| Formula | Space group | System | Method | Remark | Result | experiment |
|---|---|---|---|---|---|---|
| SiC | P3m1 | +2% uniaxial strain along [1-100] | B1WC | - | photon energy at which the absorption coefficient reaches 10 μm⁻¹ 5.626 eV; reflectance at 589 nm 19.16 %; refractive index at 589 nm 2.557; k at 589 nm 0.000; refractive index at 193 nm 3.832; k at 193 nm 0.645 | unstrained SiC (wurtzite, P63mc): refractive index = 2.648 (at 589.5 nm) |
| rhombohedral PrRbSe2 | R-3m | at 1 gigapascals | mBEEF | - | magnetic moment 0.50 μB per atom | - |
| tetragonal AgEuSF | P4/nmm | - | SevenNet-0 (machine-learned potential) | - | wavenumber of the lowest-lying optical phonon at the Brillouin zone centre (negative if imaginary) 21.77 cm⁻¹ | - |
| tetragonal SnRb2H5F | I4mm | uniaxial [100] strain of +2.25% | mBJ | - | photon energy at which the absorption coefficient reaches 10 μm⁻¹ 6.907 eV; reflectance at 589 nm 4.020 %; refractive index at 589 nm 1.502; k at 589 nm 0.000; refractive index at 193 nm 1.809; k at 193 nm 0.036 | - |
| rhombohedral SmAgSe2 | R-3m | - | PET-OMat-S (machine-learned potential) | - | bulk modulus K 55 GPa | - |
| chalcopyrite-type CuPN2 | - | - | PET-OMAD-S (machine-learned potential) | - | G_VRH 97.52 GPa; polycrystalline Young's modulus (Hill) 254.7 GPa; c11 299.8 GPa; c12 165.7 GPa; c13 175.2 GPa; c33 338.9 GPa | - |
| tetragonal Pd6NiCr | P4/mmm | - | r2SCAN meta-GGA | not the ground state | density of states within about 0.2 eV of the Fermi energy 1.461 states/eV per atom; spin polarization P close to the Fermi level -4.66 %; largest local spin magnetic moment μ_spin 3.271 Bohr magnetons | - |
| orthorhombic Ge2Si7C | Imm2 | +3% [010]/[100] shear strain | MACE-MPA-0 (machine-learned potential) | - | strain-induced change in total energy 1.486 meV/atom; shear component of the stress tensor 0.849 GPa | - |
| rhombohedral CrV2TiC4 | R3m | - | GGA-PBEsol | - | enthalpy of formation -0.48 eV atom⁻¹ | - |
| monoclinic O2BrF | Cc | at 1 gigapascals | HSE06+D3 | - | first-shell Br bond distance (max.) 1.597 angstrom; ΔV/V -7.771 % | - |
| monoclinic In4Ag3 | C2/m | - | TM | - | enthalpy of formation 0.06 eV atom⁻¹ | - |
| Hf4MoSe5Te5 | P3m1 | - | PET-MAD-S 1.6 (machine-learned potential) | doubtful: it includes the strain energy of another functional's geometry | enthalpy of formation -1.04 eV atom⁻¹ | - |
| tetragonal Ga3N2As | I-4m2 | - | WC | - | density of states within about 0.2 eV of the Fermi energy 0.093 states/eV per atom | - |
| hexagonal ordered MoSe1.5Te0.5 | P-6m2 | - | HSE06+D3(BJ) | doubtful: it includes the strain energy of another functional's geometry | enthalpy of formation -0.61 eV atom⁻¹ | - |
| cubic TaB (tantalum monoboride) | Fm-3m | lattice fixed to that of TaC | MS1 | - | density of states within about 0.2 eV of the Fermi energy 0.166 states/eV per atom; mean carrier speed at the Fermi energy 6.982 10⁵ m/s | - |
| hexagonal GaPtNb | P-62m | - | GGA-PBEsol | - | average volume per atom 15.7 Å3/atom | - |
| Zn3Se2Te | I-4m2 | - | HSE06+BSE | - | median photon energy of the optical transitions 4.805 eV | - |
| rhombohedral TiRe3S4Te4 | R3m | - | r2SCAN meta-GGA | - | enthalpy of formation -0.59 eV atom⁻¹ | - |
| hexagonal In5C3P | P63mc | - | revTPSS | - | density of states within about 0.4 eV of the Fermi energy 0.093 states/eV per atom | - |
| monoclinic BiCaSe2Br | C2/m | - | MACE-MPA-0 (machine-learned potential) | - | average volume per atom 31.4 Å3/atom | - |
| tetragonal ordered Mg0.4Zn0.6S | I-4m2 | - | PBEsol+D3(BJ) | - | calculated VBM–CBM gap 2.72 eV | - |
| triclinic C4H20Cl6Ir2O6 | P-1 | +3% uniaxial deformation along [100], cell otherwise fixed | rVV10 | doubtful | electron effective mass m* 3.73 m0 | - |
| WSTe | P63mc | - | r2SCAN+D3(BJ) | - | bulk modulus K 55 GPa | - |
| tetragonal NiCoFe14 | I4/mmm | - | PBEsol+SOC | - | calculated VBM–CBM gap 0.00 eV | - |